| Formula | Symmetry | System | Method | Remark | Result |
|---|---|---|---|---|---|
| β-phase Si₃N₄ (0001) surface with areal densities of 6.0 NH₂/nm² and 6.0 NH/nm² | - | band of the antisymmetric Si-N stretch of NH bonded to two Si (one mode per cell) at the reacting site before the step N-H* + MoCl5 → N-MoCl4* + HCl, computational cell 1.5 nm² in area | r2SCAN+rVV10 | not checked against measurements; less sure, as it couples to atoms that were held | infrared intensity I⊥ (per cell, field perpendicular to the surface plane) 2.7 km/mol |
| gaseous C10H30O3Si7 (SMILES C[Si]12O[Si]3(C)[Si](C)(C)[Si](C)(O1)[Si](C)(C)[Si](C)(O2)[Si]3(C)C) | - | from the crystal with space group C2/m, 2 formula units per primitive cell | rev-vdW-DF2 | - | molecular dipole moment 2.04 D; d_avg(Si–O) 1.674 Å; d_avg(Si–C) 1.889 Å; mean Si-Si bond length 2.367 Å |
| antipolar Pbca phase of ZrO₂ with La substituted on 6.25% of the cation sites and 1.56% of the O sites vacant for charge compensation | - | stress-free, Zr₃₀La₂O₆₃ SQS supercell, one configuration | r2SCAN+rVV10 | - | ECN(La) 6.5; mean bond length at La sites 2.391 Å; ECN(Zr) 6.7; mean bond length at Zr sites 2.148 Å; ECN(O) 3.4; mean bond length at O sites 2.152 Å |
| rutile TiO2 | - | (110) film at +3% biaxial strain, space group Ima2, the ideal rutile cell's axes a ≤ b, single domain at 0 K and fixed strain | DFT (LDA) | the same calculation in r2SCAN+rVV10 missed its lab check; the cell is polar, so this may be a frozen ferroelectric's response; undoped rutile TiO2 comes out much too soft | mean static dielectric constant ε0 194; through-thickness static relative permittivity 88.0; static relative permittivity along the a axis 120; static relative permittivity along the b axis 120; zero-frequency relative permittivity for E ∥ c 342 |
| otherwise clean Si(001)-2×1 in which one P atom sits in the nearest like top site that has no bond to the site | - | reaction SiH2* → SiH* + H* (decomposition of an adsorbed fragment; the group's H moves to a surface Si atom that is bonded to its site) bridging neighbouring atoms of two dimers in one row (Si and Si), slab model with a 2.36 nm² lateral cell | RPBE//r2SCAN+rVV10 | r2SCAN+rVV10 missed its lab check on barriers; a structure isn't fully relaxed | activation energy of the reverse reaction 0.80 eV |
| interstitial H near the interface of Si3N4 on Si(001) | - | 8.5 Å into the Si from interface 1, bonded to 2 Si at charge +1, bonded to 1 Si at charge -1 | TASK | one site in one model; the same calculation in HSE06 missed its lab check | effective U for charge state 0 -0.10 eV |
| gaseous WCl5(SMe2)⁺ | - | cation of: pentachloro(dimethyl sulfide)tungsten | ωB97M-V//ωB97X-D3(BJ) | - | ground-state spin multiplicity (2S + 1) 1 |
| tetragonal SrTiO₃ | I4/mcm | point defect Cu(Ti), charge -2, spin 1/2, about C1 symmetry, nucleus: Cu with 6 O at 1.98 to 2.11 Å, part of the defect and with the most spin | r2SCAN on HSE06 geometries | transition-metal guests' couplings missed their lab check; much of the isotropic part may be the PAW potential's error; some of the distortion may be the host's own; the orbital term is left out, and may be large | isotropic ⁶³Cu HFCC -202 MHz |
| gaseous B(SiCl3)Cl2 | - | name: dichloro(trichlorosilyl)borane | ωB97X-D3(BJ) | - | B–Si interatomic distance 2.008 Å; B–Cl distance (center to ligand) 1.735 Å; Cl–B–Cl angle 121 degrees; smallest Cl–B–Si valence angle 118 degrees; ∠(Cl–B–Si)_max 121 degrees |
| Ti₈C₅ | R3̄m | - | r2SCAN+rVV10//rev-vdW-DF2 | not checked against measurements | formation free energy at 200 °C including harmonic vibrational contributions -0.869 eV/atom; formation free energy at 300 °C including harmonic vibrational contributions -0.864 eV/atom; formation free energy at 400 °C including harmonic vibrational contributions -0.860 eV/atom |
| gaseous Si(allyl)(OMe)2 | - | name: (allyl)dimethoxosilicon | ωB97M-V//ωB97X-D3(BJ) | not checked against measurements | AEA (anion rearranges) 1.21 eV |
| dissociative electron ionisation of an isolated C₂H₅ molecule giving neutral C₂H₄, H⁺ and 2 outgoing electrons | - | parent molecule: ethyl radical | ωB97M-V//ωB97X-D3(BJ) | not checked against measurements | reaction threshold energy from thermochemistry at 0 K 14.99 eV |
| bare Mo(110) | - | MoO2Cl2 adsorbed on a full inhibitor layer of 1-hexyne (bound by BuCCH → C6H9* + ½ H2; 5.9 per nm²), less one molecule per cell,, 1.54 nm² cell | rev-vdW-DF2//r2SCAN+rVV10 | not checked against measurements; it binds more strongly between the inhibitors | adsorption energy for molecular (undissociated) adsorption, negative if favourable -0.50 eV |
| pair of neutral Rb atoms in vacuum | - | lowest state found, E(AB) − E(A) − E(B) | scalar-relativistic ωB97M-V | not checked against measurements | interaction energy at a separation of 0.3 Å 8710.3 eV; interaction energy at a separation of 0.35 Å 5876.2 eV; interaction energy at a separation of 0.4 Å 4073.6 eV; interaction energy at a separation of 0.45 Å 2947.5 eV; interaction energy at a separation of 0.5 Å 2199.2 eV; interaction energy at a separation of 0.6 Å 1184.2 eV |
| O vacancy in amorphous Ga–Zn–O with a cation ratio Ga:Zn of 5:1 | - | Δμ = 0 relative to ½O₂, EF = CBM, sample 3 with 174 atoms | DFT (r2SCAN) | a learned potential made the glass; not checked against measurements; corrected for the glass's own relaxation | formation plus migration energy for long-range diffusion, from the lowest-energy site, charge state +2 4.35 eV |
| the reaction 1/2 [RhCl(CO)2]2(g) + 4/3 SiH3CH3(g) → RhSi(s) + 1/3 SiHCl3(g) + 2 CO(g) + 11/6 H2(g) + 4/3 CH3(g) | - | - | CCSD(T) with measured sublimation enthalpies and rev-vdW-DF2's formation energy of the solid | - | heat of reaction at 298 K (ΔH) 0.96 eV |